Calculated properties

According to ωB97M-V/SMD//B3LYP-D4, the aqueous cleavage of the Ga-P bond of Ga(OH)2(H2O)-PH2 (a cluster model of GaP) by water (2 further explicit waters, in pure water, hydrolysis) (remark: this method missed its lab check; includes the metal's uptake of water; the metal may hold too few waters) has an electronic energy of the intermediate relative to the separated reactants (with the bond whole and no new group other than water on the metal) of -39.7 kJ/mol. At the ωB97M-V/SMD//B3LYP-D4 level, the aqueous-phase reaction in which peroxyacetic acid oxidizes the Si–H bond of the silicon model cluster Si(SiH<sub>3</sub>)(OH)<sub>2</sub>–H (stepwise oxidation mechanism, 3 additional explicit waters, etchant concentration 1 mol/L) (remark: this method missed its lab check) shows a ΔE<sub>elec</sub> of the intermediate (adduct) vs. separated reactants of -2.1 kJ/mol and a TS2 electronic energy relative to separated reactants (H-O forms, Si-H breaks, O-O breaks) of 35.9 kJ/mol. At the ωB97M-V/SMD//B3LYP-D4 level, the Si etch reaction in which OH⁻(aq) accompanied by N(CH<sub>3</sub>)<sub>4</sub>⁺(aq) cleaves the Si-Si bond of the model cluster SiHF<sub>2</sub>-SiH<sub>3</sub> (microsolvated by 3 additional H2O, c(preassociated etchant) = 1 mol/L, associative path) (remark: this method missed its lab check) shows a ΔE<sub>elec</sub> of the intermediate (adduct) vs. separated reactants of -134.1 kJ/mol, a second-TS electronic energy referenced to the separated reactants, Si-Si breaks and H transfer of -69.2 kJ/mol and an electronic energy of the product complex relative to the isolated reactants of -245.8 kJ/mol.